Calculated properties

carbon (C) [Fd-3m, cubic], Ba_C defect, 1 × 10^20 defects per cm^3, each with charge +2 and 2 unpaired electrons, no phonon scattering by free carriers | HSE06 (partly with r2SCAN force constants) + T-matrix and Boltzmann transport (remark: the same calculation in r2SCAN missed its lab check on dopants that give free carriers; leaves out scattering by the defect's spin or reorientation; from a small supercell, whose images affect the defect strongly) | average phonon-defect scattering rate at 4 THz due to the mass difference only 8.9 ns⁻¹ | average phonon-defect scattering rate at 6 THz due to the mass difference only 220 ns⁻¹ | average phonon-defect scattering rate at 8 THz due to the mass difference only 730 ns⁻¹ | average phonon-defect scattering rate at 12 THz due to the mass difference only 96 ns⁻¹ | average phonon-defect scattering rate at 16 THz due to the mass difference only 59 ns⁻¹ | average phonon-defect scattering rate at 24 THz due to the mass difference only 75 ns⁻¹